Calculated properties

According to r2SCAN+rVV10, RuO4 adsorbed on a full inhibitor layer of acetic acid (bound by AcOH + OH* → C2H3O2* + H2O; 3.4 per nm²) on amorphous SiO2 with 4.1 OH per nm² (1.45 nm² cell) (remark: not checked against measurements; one patch of a glass that a learned potential made; the slab has a lower form) has a non-dissociative adsorption energy (negative if bound) of -0.60 eV.